W3Mo5N8 (C2/m), -1% uniaxial strain along [001]
functional: PET-OMat-S (machine-learned potential)
strain energy: 1.290 meV per atom
applied uniaxial stress (σ > 0 for tension): -4.290 GPa

GeBi2Ga2Te7 (P-3m1)
functional: rVV10
lattice parameter along the a axis: 4.311 angstrom
c lattice constant: 23.63 angstrom
mass per unit volume: 6.651 g/cc
average distance from each atom to its closest neighbor: 2.995 angstrom

HfTiB4 (P6/mmm)
functional: DFT (PBEsol)
volume: 9.1 Å^3/atom

C, two-dimensional crystal, -0.5% in-plane biaxial strain
functional: DFT (PBEsol)
E_vac − EF: 4.26 eV

Ti3MoSi4 (Pmmm), -2.25% equibiaxial strain in (010)
functional: PET-OMat-S (machine-learned potential)
volume: 14.3 Å^3/atom

InAl2Sb3 (P3m1)
functional: HSE06 hybrid DFT
calculated Eg^dir: 1.142 eV

ZrSiO4 (P2)
functional: HSE06 hybrid DFT
calculated Eg^dir: 6.446 eV

MnBiS2Cl (C2/m), +2% equibiaxial strain in (001)
functional: SevenNet-0 (machine-learned potential)
strain energy: 3.846 meV per atom
direction-averaged in-plane stress σip (positive for tension): 1.300 GPa

In2GaAs3 (I-4m2), -1.2% equibiaxial strain in (001)
functional: DFT (PBEsol)
ε⊥ (normal to the (001) plane): 1.239 %

MoW2S9 (Cmmm)
functional: PET-OMAD-S (machine-learned potential)
frequency of the lowest Γ-point optical mode (negative values denote imaginary frequencies): -128.9 cm-1

W2Mo2S3Te5 (Pm), -1.2% equibiaxial strain in (001)
functional: PBE0@PBE
calculated Eg^dir: 1.584 eV

Ta2Mo2S5Se3 (Pm), +1% biaxial strain in the (001) plane
functional: PBE+D3(BJ)
volume: 19.3 Å^3/atom